First-principles data

K2Ba4C12H7 (#164) | r²SCAN+rVV10 | B0 70 GPa
BaTb2O4 (Cmcm) | r2SCAN | B0 124 GPa
ZnAl2GeN4 (#82) | r2SCAN | B0 201 GPa
TlErZnS3 (#166) | r²SCAN+rVV10 | B0 61 GPa
K2MnPt9Si5 (#5) | PBEsol | B0 116 GPa
SrSc2Hf4S12 (#162) | r²SCAN+rVV10 | B0 42 GPa
Mo2GaB2 (#119) | r2SCAN | B0 257 GPa
Mo2P (#58) | r2SCAN | B0 246 GPa